We ran r2SCAN+rVV10 shifted to the HSE06 gap on InMn₂AgSe₄ in I4̄2m and found that its n∞ is 2.53, its ε_inf is 6.42, its refractive index at a wavelength of 589 nm is 2.84, its double refraction at long wavelengths is 0.012, its birefringence (λ = 589 nm) is 0.032 and its photon energy hν at the 1 per micron onset of direct absorption is 2.24 eV.
We ran r2SCAN+U on SrZnNiP₂O₈ in P1̄ and found that its average Bader volume of Sr is 17.0 Å³, its average Bader volume of Zn is 9.7 Å³, its average Bader volume of Ni is 8.9 Å³, its average Bader volume of P is 2.8 Å³ and its average Bader volume of O is 14.0 Å³.
When Sr3B2Se6 in C2/c is calculated with r2SCAN+rVV10 shifted to the HSE06 gap, the refractive index at 589 nm for light polarized at 41° to a is 2.17, the RI at 589 nm (28° from the c axis) is 2.43 and the refractive index for 589 nm light polarised parallel to the b-axis is 2.44.
We ran r2SCAN+U on MnLiP₃O₉ in P2₁2₁2₁ and found that its C11 is 132 GPa, its C12 is 59.8 GPa, its C13 is 50.0 GPa, its C22 is 140 GPa, its C23 is 37.5 GPa and its C33 is 141 GPa.
We ran r2SCAN+U on Tl4Mn3InF12 in Im-3m and found that its abs(m_spin) on Mn (SOC) is 4.19 μB.
We ran r2SCAN on Sr2AlSn in P21/m and found that its CIELAB lightness is 72, its CIELAB a* (+ red, − green) is 2, its b* value is 0.00 and its chroma (C*ab) is 2.
When CuNi₂ in P3̄m1 is calculated with r2SCAN, the spontaneous magnetization is 0.46 T and the degree of spin polarisation at the Fermi energy is -73 %.
We ran r2SCAN+rVV10 shifted to the HSE06 gap on KPbAsF6 in P3 and found that its real part of the refractive index at 589 nm with the electric field perpendicular to c is 1.70 and its n (E ∥ c, λ = 589 nm) is 1.65.